At the DFT-r2SCAN level, PuWC2 in Pnma shows a bare plasma frequency ωpl of 0.60 eV, a r.m.s. Fermi speed of 1.09 ×10⁵ m/s, a ρ·λ of 160 ×10⁻¹⁶ Ω m², a lowest plasma frequency ωp of 0.40 eV, a plasma frequency along the direction where it is highest of 0.69 eV and a ρλ along the most favorable axis of 127 ×10⁻¹⁶ Ω m².
At the DFT-r2SCAN level, Ta2W in I4/mmm shows a bare plasma frequency ωpl of 6.96 eV, a r.m.s. Fermi speed of 5.96 ×10⁵ m/s, a ρ·λ of 6.43 ×10⁻¹⁶ Ω m², a lowest plasma frequency ωp of 5.74 eV, a plasma frequency along the direction where it is highest of 7.50 eV and a ρλ along the most favorable axis of 5.48 ×10⁻¹⁶ Ω m².
At the DFT-r2SCAN level, CaYCu2Si2 in P-3m1 shows a bare plasma frequency ωpl of 3.86 eV, a r.m.s. Fermi speed of 6.75 ×10⁵ m/s, a ρ·λ of 23.4 ×10⁻¹⁶ Ω m², a lowest plasma frequency ωp of 0.66 eV, a plasma frequency along the direction where it is highest of 4.70 eV and a ρλ along the most favorable axis of 15.7 ×10⁻¹⁶ Ω m².
According to DFT-r2SCAN, Ba3EuIr2O9 in C2/c has a bare plasma frequency ωpl of 0.50 eV, a r.m.s. Fermi speed of 0.82 ×10⁵ m/s, a ρ·λ of 177 ×10⁻¹⁶ Ω m², a lowest plasma frequency ωp of 0.40 eV, a plasma frequency along the direction where it is highest of 0.60 eV and a ρλ along the most favorable axis of 129 ×10⁻¹⁶ Ω m².
According to DFT-r2SCAN, Cu4AuZn8 in I4/mmm has a bare plasma frequency ωpl of 5.61 eV, a r.m.s. Fermi speed of 9.53 ×10⁵ m/s, a ρ·λ of 15.7 ×10⁻¹⁶ Ω m², a lowest plasma frequency ωp of 5.34 eV, a plasma frequency along the direction where it is highest of 5.74 eV and a ρλ along the most favorable axis of 15.4 ×10⁻¹⁶ Ω m².
According to DFT-r2SCAN, Ti2Co3Pt3 in Pmmm has a bare plasma frequency ωpl of 3.33 eV, a r.m.s. Fermi speed of 4.36 ×10⁵ m/s, a ρ·λ of 22.3 ×10⁻¹⁶ Ω m², a lowest plasma frequency ωp of 2.63 eV, a plasma frequency along the direction where it is highest of 3.75 eV and a ρλ along the most favorable axis of 16.6 ×10⁻¹⁶ Ω m².
At the DFT-r2SCAN level, Sr3TcN3 in R-3 shows a bare plasma frequency ωpl of 0.68 eV, a r.m.s. Fermi speed of 1.80 ×10⁵ m/s, a ρ·λ of 200 ×10⁻¹⁶ Ω m², a lowest plasma frequency ωp of 0.68 eV, a plasma frequency along the direction where it is highest of 0.69 eV and a ρλ along the most favorable axis of 197 ×10⁻¹⁶ Ω m².
According to DFT-r2SCAN, Sr2Pt4BiSb3 in P-4m2 has a bare plasma frequency ωpl of 3.95 eV, a r.m.s. Fermi speed of 6.05 ×10⁵ m/s, a ρ·λ of 21.3 ×10⁻¹⁶ Ω m², a lowest plasma frequency ωp of 2.91 eV, a plasma frequency along the direction where it is highest of 4.38 eV and a ρλ along the most favorable axis of 16.9 ×10⁻¹⁶ Ω m².